Simulation summary

HSE06 hybrid DFT run on Mn3O5(OH) (Cm) finished: largest sphere-integrated Mn moment magnitude = 3.27 μB
HSE06 hybrid DFT run on YbBr3 (C2/m) finished: largest sphere-integrated Yb moment magnitude = 0.97 μB
HSE06 hybrid DFT run on Au2Cl3 (Fdd2) finished: largest sphere-integrated Au moment magnitude = 0.27 μB, largest sphere-integrated Cl moment magnitude = 0.11 μB
HSE06 hybrid DFT run on Sc4GeC2 (Cmcm) finished: largest sphere-integrated Sc moment magnitude = 0.13 μB